Ca₄YTe₅ (space group I4/mmm) by r2SCAN+rVV10 -> calculated density 4.74 g/cc, decomposition energy ΔEd (compound minus competing phases) 15 meV/atom, crystal binding energy relative to isolated atoms 4.41 eV per atom, total DOS at the Fermi energy 0.19 per eV per atom
Mg₄OF₆ (space group P4₂/nmc) by r2SCAN -> calculated density 3.34 g/cc, decomposition energy ΔEd (compound minus competing phases) 86 meV/atom, crystal binding energy relative to isolated atoms 4.95 eV per atom
Pr3NSe3 (space group Pnma) by r2SCAN+rVV10 -> calculated density 6.18 g/cc, decomposition energy ΔEd (compound minus competing phases) -7 meV/atom
AgCuHgGeTe4 (space group I-4) by r2SCAN -> calculated density 6.52 g/cc, decomposition energy ΔEd (compound minus competing phases) 2 meV/atom, crystal binding energy relative to isolated atoms 2.66 eV per atom, total DOS at the Fermi energy 0.03 per eV per atom
La₃PbSn₆ (space group Cmmm) by r2SCAN -> calculated density 7.60 g/cc, decomposition energy ΔEd (compound minus competing phases) 2 meV/atom, crystal binding energy relative to isolated atoms 4.08 eV per atom, total DOS at the Fermi energy 0.38 per eV per atom
Zr2NiCu (space group P21/m) by r2SCAN -> calculated density 7.44 g/cc, decomposition energy ΔEd (compound minus competing phases) 15 meV/atom, crystal binding energy relative to isolated atoms 5.28 eV per atom, total DOS at the Fermi energy 0.60 per eV per atom
Ta3Fe8Al (space group P3m1) by r2SCAN -> calculated density 10.66 g/cc, decomposition energy ΔEd (compound minus competing phases) 34 meV/atom, crystal binding energy relative to isolated atoms 5.51 eV per atom, total DOS at the Fermi energy 0.58 per eV per atom
ScVO4 (space group P-1) by r2SCAN+U -> calculated density 3.13 g/cc, decomposition energy ΔEd (compound minus competing phases) 21 meV/atom; vs expt.: ScVO4 (I41/amd): density 3600 kg/m³
NaSi₂N₃ (space group Cmc2₁) by r2SCAN -> calculated density 3.18 g/cc, decomposition energy ΔEd (compound minus competing phases) -132 meV/atom, crystal binding energy relative to isolated atoms 5.35 eV per atom
Mg₃WO₆ (space group R3̄) by r2SCAN -> calculated density 5.38 g/cc, decomposition energy ΔEd (compound minus competing phases) 33 meV/atom, crystal binding energy relative to isolated atoms 5.76 eV per atom
rhodium(III) oxide (space group R3̄c) by r2SCAN -> calculated density 7.97 g/cc, decomposition energy ΔEd (compound minus competing phases) 7 meV/atom, crystal binding energy relative to isolated atoms 4.77 eV per atom; vs expt.: density 8.2 g/cm³ (hexagonal, 298 K)
Sc16Ge15O50(CO6) (space group R-3m) by r2SCAN -> calculated density 5.15 g/cc, decomposition energy ΔEd (compound minus competing phases) 83 meV/atom, crystal binding energy relative to isolated atoms 5.96 eV per atom